DFT results

We ran HSE06 hybrid DFT on MnTaW6Se16 (manganese tantalum tungsten selenide) (Amm2, no. 38) and found that its calculated bandgap is 0.6 eV. We ran r2SCAN meta-GGA on KZr2Pt3As3 (potassium zirconium platinum arsenide) (P3m1, no. 156) and found that its calculated bandgap is 0.0 eV. When ScAsS3 (Pnma) is calculated with HSE06 hybrid DFT, the calculated bandgap is 1.5 eV. When Br2 Ge1 Sb2 (P-3m1, no. 164) is calculated with HSE06 hybrid DFT, the calculated bandgap is 1.0 eV. When KBiZn2Se4 (potassium bismuth zinc selenide) (P-3m1, no. 164) is calculated with HSE06 hybrid DFT, the calculated bandgap is 2.0 eV. We ran r2SCAN meta-GGA on Co2 Cs1 Ge4 La1 Ni2 (P-4m2, no. 115) and found that its calculated bandgap is 0.0 eV. When Mg7TiO9 (I4/mcm) is calculated with HSE06 hybrid DFT, the calculated bandgap is 5.3 eV. We ran HSE06+D3 on Cs3LiAg2TeS2 (Cmcm) and found that its calculated bandgap is 1.9 eV. We ran r2SCANh on Cu5 In1 Se8 Si2 (P1, no. 1) and found that its calculated bandgap is 0.4 eV. We ran DD-r2SCANH with spin-orbit coupling on Ba7Sr6Hg(O2)14 (P-1) and found that its calculated bandgap is 4.7 eV. When ordered GeTe0.5S1.5 (Cmm2, no. 35) is calculated with r2SCAN+rVV10, the calculated bandgap is 0.0 eV. We ran HSE06 hybrid DFT on larnite (dicalcium silicate) and found that its calculated bandgap is 6.7 eV. When CeHf2N4 (Cmcm) is calculated with r2SCAN meta-GGA, the calculated bandgap is 0.0 eV. We ran G0W0 with spin-orbit coupling on Cs1 H2 Se2 Tl1 (I4/m, no. 87) and found that its calculated bandgap is 3.1 eV. We ran HSEsol on La4Er2O9 (lanthanum erbium oxide) (C2/m, no. 12) (remark: 4f levels left out) and found that its calculated bandgap is 4.8 eV. We ran HSE06 hybrid DFT on Cu1 F6 Li1 Se2 Sr4 (P-4m2, no. 115) and found that its calculated bandgap is 3.3 eV.